PET-OMAD-S (machine-learned potential) predicts that CdLa3Pt4Zn3 in Cm has a polycrystalline transverse sound velocity of 1.234 km s⁻¹ and a θD^el of 152.0 K.
DFT (PBEsol) gives Mo incorporated on the W sublattice (Mo_W) in Mn2SiW in Fm-3m (sublattice concentration 1/8) an electronic density of states near the Fermi level (within about 0.4 eV) of 0.490 states/eV per atom.
WC predicts that PbCaZnS3 in Cmcm (remark: doubtful: it includes the strain energy of another functional's geometry) has an E_form of -1.11 eV per atom.
r2SCAN meta-GGA gives Pd incorporated on the Au sublattice (Pd_Au) (site 2 of 5) in Au9Ti in C2/m (sublattice concentration 1/27) a unit-cell edge length a of 9.173 Å, a unit cell dimension b of 4.050 Å, a lattice constant c of 9.266 Å, a mean dopant–neighbour distance over the 12 closest atoms of 2.885 Å and a volume change per atom of -0.594 %.
HSE06 hybrid DFT gives the neutral Bi self-interstitial (Bi_i) in Bi2CuY6 in P31m (cell size N_atoms = 27) an electronic density of states near the Fermi level (within about 0.4 eV) of 0.654 states/eV per atom, a DOS spin polarization near EF of -14.39 %, a total spin magnetic moment of the cell of 11.03 μB and a maximum spin magnetic moment on a single atom of 0.418 μB.
As measured, AgAlO2 (R-3m) has a = 2.89, c = 18.27 Å. HSE06 hybrid DFT gives delafossite AgAlO2 in R-3m a unit-cell edge length a of 2.889 Å and a lattice constant c of 18.33 Å.
optB86b-vdW gives Ni incorporated on the Al sublattice (Ni_Al) (11-fold site) in δ-Al3Pd2 (sublattice concentration 1/27) (remark: doubtful: it includes the strain energy of another functional's geometry) a substitution energy of 1.49 eV.
r2SCAN meta-GGA gives Cu substituting for Ag in Ti2Ag in I4/mmm (1 in 9) an electronic density of states near the Fermi level (within about 0.4 eV) of 0.722 states/eV per atom.
DFT-LDA predicts that K2N2Cl in C2/m has an electronic density of states near the Fermi level (within about 0.2 eV) of 0.532 states/eV per atom.
mBEEF gives Ag4Cu5 in P3m1 an electronic density of states near the Fermi level (within about 0.4 eV) of 0.277 states/eV per atom.
HSE06 hybrid DFT gives Ca incorporated on the Rb sublattice (Ca_Rb) in Cr2GaO8Rb in C2/m (sublattice concentration 1/4) (remark: doubtful: it includes the strain energy of another functional's geometry) a substitution energy of -1.57 eV.
DFT-LDA predicts that BrIKRb(110) in P4/mmm (thickness t = 6.9 Å) has a valence band maximum below the vacuum level of 6.02 eV.